At the PBEsol level, NaBiTi2O6 (C2/m) (remark: doubtful: it includes the strain energy of another functional's geometry) shows a ΔH_f of -2.46 eV/atom.

At the r2SCAN+D3(BJ) level, an atomically thin sheet of ordered InTe0.5Se0.5 (Pmn2_1, #31) (1 layer) shows a ΔH_f of -0.49 eV/atom.

At the PBE+D3 level, ordered CdS0.75Se0.25 (Amm2, #38) shows a ΔH_f of -0.69 eV/atom.

According to r²SCAN, hexagonal tungsten disilicide (remark: doubtful: it includes the strain energy of another functional's geometry) has a ΔH_f of -0.23 eV/atom. In experiments on WSi2 (I4/mmm), the formation enthalpy is -93.5 kJ/mol (298 K).

According to r²SCAN, Cs3KPd2Cl8 (Fmmm) (remark: doubtful: it includes the strain energy of another functional's geometry) has a ΔH_f of -1.62 eV/atom.

At the SevenNet-0 (machine-learned potential) level, an atomically thin sheet of La3LuTe12 shows a ΔH_f of -1.05 eV/atom.

According to BLYP, Li9Bi2Sb (Immm, #71) has a ΔH_f of -0.61 eV/atom.

According to revTPSS, gallium arsenide (remark: doubtful: it includes the strain energy of another functional's geometry) has a ΔH_f of -0.31 eV/atom. In the lab, it shows a formation enthalpy of -17.7 kcal/mol, or -0.384 eV/atom (298 K).

According to r2SCAN+D4, In2Al4P3As3 (Cm, #8) (remark: doubtful: it includes the strain energy of another functional's geometry) has a ΔH_f of -0.56 eV/atom.

According to PET-OMat-S (machine-learned potential), Ta3Ge4Si2 (C2, #5) has a ΔH_f of -0.29 eV/atom.

According to PBE, Zr3GeO8 (I-42m) has a ΔH_f of -3.00 eV/atom.

According to PET-OMat-S (machine-learned potential), ordered CdS0.8Te0.2 (I-4m2, #119) has a ΔH_f of -0.59 eV/atom.

According to PET-MAD-S 1.6 (machine-learned potential), 1T-niobium diselenide (remark: doubtful: it includes the strain energy of another functional's geometry) has a ΔH_f of -0.93 eV/atom.

According to PBE, PtPdSi2 (P2_1/m, #11) has a ΔH_f of -0.62 eV/atom.

At the LAK level, a sheet of AlInTeSe (remark: doubtful: it includes the strain energy of another functional's geometry) shows a ΔH_f of -0.57 eV/atom.

According to r²SCAN, an atomically thin sheet of epsilon-indium monoselenide (1 layer) (remark: doubtful: it includes the strain energy of another functional's geometry) has a ΔH_f of -0.66 eV/atom.

According to LAK, ordered Si0.5Ge0.125Sn0.375 (P2, #3) has a ΔH_f of 0.18 eV/atom.

At the PBEsol level, Ga2NP (P3m1, #156) shows a ΔH_f of -0.23 eV/atom.

According to PBE, GaAl2 (Immm, #71) has a ΔH_f of 0.03 eV/atom.

At the PBEsol level, Ti2PtPdSi2 (Pmn2_1, #31) (remark: doubtful: it includes the strain energy of another functional's geometry) shows a ΔH_f of -1.00 eV/atom.

According to PET-MAD-S 1.6 (machine-learned potential), TaV2C3 (Immm) has a ΔH_f of -0.62 eV/atom.

At the PBE+D3(BJ) level, an atomically thin sheet of diindium pentatelluride (Cmc2_1, #36) (1 layer) shows a ΔH_f of -0.06 eV/atom.

According to MACE-MPA-0 (machine-learned potential), Na3Cl2Br (P-6m2) has a ΔH_f of -1.80 eV/atom.

According to PBE, LaCu2 (P6/mmm, #191) (remark: doubtful: it includes the strain energy of another functional's geometry) has a ΔH_f of -0.21 eV/atom.

According to PBE+D3(BJ), a sheet of AgSO3F (C2/m) (1 layer) has a ΔH_f of -1.15 eV/atom.

At the PET-OMAD-S (machine-learned potential) level, an atomically thin sheet of zirconium triselenide (P2_1/m, #11) (1 layer) (remark: doubtful: it includes the strain energy of another functional's geometry) shows a ΔH_f of -1.09 eV/atom.

At the PBE level, In4GaAlAs6 (Cm, #8) shows a ΔH_f of -0.28 eV/atom.

According to PBE, Pt2Ni2Ga3Al3 (Pm) has a ΔH_f of -0.64 eV/atom.

At the PBE level, TiNbSi4 (Amm2) (remark: doubtful: it includes the strain energy of another functional's geometry) shows a ΔH_f of -0.48 eV/atom.

At the PBE level, Nb3CN2 (P6_322, #182) shows a ΔH_f of -0.96 eV/atom.

According to PBE+D3(BJ), NbWReS6 (Cm, #8) has a ΔH_f of -1.00 eV/atom.

At the MACE-MPA-0 (machine-learned potential) level, Mg5Zn2O7 (C2/m, #12) shows a ΔH_f of -2.44 eV/atom.